Calculated properties

With RPBE//rev-vdW-DF2, we obtain for Zn(C2H5)2F_ads + RuOF3_ads → RuO(C2H5)F3_ads + Zn(C2H5)F_ads over Ru(0001) (remark: further bonds break past the saddle) an activation barrier from the separately adsorbed reactants of 0.86 eV.